DFT results

Calculations on a sheet of Sn4Se3S5 with LDA (VWN) (remark: doubtful: it includes the strain energy of another functional's geometry) yield an energy of mixing from SnS2 and SnSe2 as such sheets of 5.416 meV/atom.